DFT results

| crystal | symmetry | case | theory | elastic strain energy [meV/atom] | average in-plane stress (tensile positive) [GPa] |
|---|---|---|---|---|---|
| In2Si2O7 | #12 | +2.25% isotropic strain within the (100) plane | PBE+D3(BJ) | 7.640 | 4.365 |
| cubic CsPbF3 | Pm-3m | -1.5% biaxial strain in the (001) plane | PBE+D3(BJ) | 3.794 | -1.581 |